Calculated properties

ωB97M-V/SMD//B3LYP-D4 gives the first transition state in the aqueous cleavage of the In-N bond of [In(OH)3-NH2]⁻ (a cluster model of InN in an alkali) by HF2⁻ (3 further explicit waters, etchant at 1 mol/L, a path on which the metal first binds the new group; at this point: In-F forms) (remark: continuum solvation is poor at so high a charge) a In-N Wiberg bond order (bond to the leaving group) of 0.40, an intrinsic atomic orbital charge on the central In of 1.58 e, an intrinsic atomic orbital charge on the leaving N of -0.83 e and a In-F Wiberg bond order (forming bond) of 0.09.
ωB97M-V/SMD//B3LYP-D4 predicts that the first intermediate in the aqueous cleavage of the In-N bond of [In(OH)3-NH2]⁻ (a cluster model of InN in an alkali) by HF2⁻ (3 further explicit waters, etchant at 1 mol/L, a path on which the metal first binds the new group; at this point: with the bond whole and a new group other than water on the metal) (remark: continuum solvation is poor at so high a charge) has a In-N Wiberg bond order (bond to the leaving group) of 0.37, an intrinsic atomic orbital charge on the central In of 1.56 e, an intrinsic atomic orbital charge on the leaving N of -0.83 e and a In-F Wiberg bond order (new bond) of 0.33.
ωB97M-V/SMD//B3LYP-D4 gives the first transition state in the aqueous cleavage of the In-N bond of [In(OH)3-NH2]⁻ (a cluster model of InN in an alkali) by HF (3 further explicit waters, etchant at 1 mol/L, a path on which the metal first binds the new group; at this point: In-F forms) a In-N Wiberg bond order (bond to the leaving group) of 0.38, an intrinsic atomic orbital charge on the central In of 1.59 e, an intrinsic atomic orbital charge on the leaving N of -0.82 e and a In-F Wiberg bond order (forming bond) of 0.09.
ωB97M-V/SMD//B3LYP-D4 predicts that the transition state in the aqueous cleavage of the In-N bond of In(OH)F(H2O)-NHIn(OH)2(H2O) (a cluster model of InN) by acid hydrolysis with H3O⁺ (3 further explicit waters, etchant at 1 mol/L, hydrolysis; at this point: In-N breaks and 2 H transfers) has a In-N Wiberg bond order (bond to the leaving group) of 0.10, an intrinsic atomic orbital charge on the central In of 1.64 e and an intrinsic atomic orbital charge on the leaving N of -1.01 e.
ωB97M-V/SMD//B3LYP-D4 gives the transition state in the aqueous cleavage of the In-N bond of In(OH)2(H2O)-NH2 (a cluster model of InN) by OH⁻ (3 further explicit waters, etchant at 1 mol/L, hydrolysis; at this point: In-N breaks) a In-N Wiberg bond order (bond to the leaving group) of 0.08, an intrinsic atomic orbital charge on the central In of 1.56 e and an intrinsic atomic orbital charge on the leaving N of -0.84 e.
ωB97M-V/SMD//B3LYP-D4 gives the first transition state (TS1) along the pathway by which HF breaks the In–N bond of In(OH)₂(H₂O)-NH₂ (a cluster representing InN) in water (3 further explicit waters, etchant at 1 mol/L, a path on which the metal first binds the new group; at this point: In-F forms) a In-N Wiberg bond order (bond to the leaving group) of 0.38, an intrinsic atomic orbital charge on the central In of 1.59 e, an intrinsic atomic orbital charge on the leaving N of -0.81 e and a In-F Wiberg bond order (forming bond) of 0.09.
ωB97M-V/SMD//B3LYP-D4 gives the 2nd TS of In-N scission in InN wet etching (etchant HCl, water solvent, cluster model In(OH)F(H₂O)-NHIn(OH)₂(H₂O)) (3 further explicit waters, etchant at 1 mol/L, its parts already together, a path on which the metal first binds the new group; at this point: In-N breaks) a In-N Wiberg bond order (bond to the leaving group) of 0.09, an intrinsic atomic orbital charge on the central In of 1.49 e and an intrinsic atomic orbital charge on the leaving N of -1.02 e.